compound; symmetry; functional; optical anisotropy Δn; refractive index
ZnBe₂Cl₆; Ccce; r2SCAN, of the electrons alone, at long wavelengths; 0.078; 1.718